DFT results

r²SCAN predicts that Mg7Al22O40 in Cm has a ρ_calc of 3.61 g/cm3, a decomposition energy ΔEd (compound minus competing phases) of 41 meV/atom and a cohesive energy of 6.19 eV per atom. G0W0 from r2SCAN predicts that Mg2InPN4 in Pc (start: r²SCAN) has a smallest direct energy gap from single-shot GW with r²SCAN orbitals and eigenvalues of 4.20 eV and an energy difference between the lowest direct and fundamental quasiparticle gaps (G₀W₀, r²SCAN starting point) of 0.21 eV. r²SCAN predicts that Hf2Nb2C3 in R-3m has a net spin moment of 0.00 Bohr magnetons per atom. r²SCAN gives Cd31ReO16Te16 in C2 a net spin moment of 0.00 Bohr magnetons per atom. r²SCAN gives the (100) surface of Ca6Ag2Hg in Immm a surface energy of 0.58 J/m^2. r2SCAN+U+rVV10 predicts that Cu2VO3(PO4) in Cc has an atomic volume of 11.9 Å³ per atom. r²SCAN gives the (010) surface of Mn2Fe3Ga3 in C2/m a surface energy of 1.36 J/m^2. r²SCAN gives YMnSn2 in C2/m an atomic volume of 24.8 Å³ per atom.